Computed values

- Bi4P4TeS5 (space group P2/m): GGA-PBEsol (remark: doubtful: the cell and its end members may not have kept one structure) mixing enthalpy with respect to R-3m Bi2P2Te3 and R-3m Bi2P2S3 36.14 meV/atom